{"formula": "Ca2WO5", "sg": "C2/c, #15", "xc": "GGA-PBEsol", "transverse speed of sound in a polycrystal [km/s]": 3.292, "elastic Debye temperature [K]": 462.5}
{"formula": "InGa3Al2As6", "sg": "Pmm2", "xc": "GGA-PBEsol", "transverse speed of sound in a polycrystal [km/s]": 2.816, "elastic Debye temperature [K]": 324.8}